DFT results

Formula & Space group & System & Theory & Remark & Result \\
\hline
monoclinic HfO$_{2}$ & - & nearest-neighbor Cu$_{\mathrm{i}}$–Sc$_{\mathrm{Hf}}$ pair, charge +1, spin 1/2, about C1 symmetry, nucleus: Cu with 4 O at 1.90 to 1.93 Å, 1 Sc at 2.51 Å and 1 Hf at 2.59 Å, part of the defect and with the most spin & HSE06 & not checked against measurements & C$_{Q}$(⁶³Cu) 23.2 MHz; asymmetry parameter η 0.11 \\
wurtzite ZnO & P6$_{3}$mc & nearest-neighbor N$_{\mathrm{O}}$–Cu$_{\mathrm{Zn}}$ pair, charge +3, spin 1/2, about Cs symmetry, nucleus: Cu with 2 O at 1.81 Å and 1 N at 1.88 Å, part of the defect, 1.88 Å from the atom with the most spin & DD-PBE0 on HSE06 geometries & not checked against measurements; may be spin-contaminated & C$_{Q}$(⁶³Cu) -67.5 MHz \\
3C-SiC & - & Cu$_{\mathrm{Si}}$, 3C polytype, charge -1, spin 1, about C3v symmetry, nucleus: Cu with 4 C at 1.99 to 2.02 Å, part of the defect and with the most spin & HSE06 & not checked against measurements & C$_{Q}$(⁶³Cu) 77.1 MHz; asymmetry parameter η 0.00 \\
alpha-Al$_{2}$O$_{3}$ & R$\bar{3}$c & nearest-neighbor Cu$_{\mathrm{i}}$–Ga$_{\mathrm{Al}}$ pair, charge +2, spin 1/2, about C1 symmetry, nucleus: Cu with 6 O at 1.90 to 2.04 Å and 2 Al at 2.24 to 2.25 Å, part of the defect and with the most spin & DD-PBE0 on HSE06 geometries & not checked against measurements & C$_{Q}$(⁶³Cu) -128 MHz \\